dimerized Si0.5Ge0.5(100) (2×1) precovered with one H per dimer atom and loaded with an additional 2.4 HF per nm², recoil ejection of SiH2 from the surface, kick along the outward normal to the group SiH2 as a whole, which has 2 Si-Ge bonds to the surface and whose Si lies 2.95 Å below the highest atom, 1.22 nm² cell at 0 K, one trajectory after a recoil of 5.216 eV
functional: r²SCAN molecular dynamics
pull-back force on SiH2 at 145.3 fs: 0.13 eV/Å
pull-back force on SiH2 at 178.3 fs: 0.15 eV/Å
pull-back force on SiH2 at 214.3 fs: 0.06 eV/Å
pull-back force on SiH2 at 253.3 fs: 0.08 eV/Å
pull-back force on SiH2 at 296.8 fs: 0.08 eV/Å